DFT results

1. [MoO3(C6H5O)]⁻(aq), tetrahedral, singlet, ligand bound by 1 phenolic O; ligand, in any protonation state: phenolate: ωB97M-V/SMD//B3LYP-D4 with no outer waters Wiberg bond order from Mo to the ligand's phenolic O 0.66, WBI(Mo–O_oxo) 1.50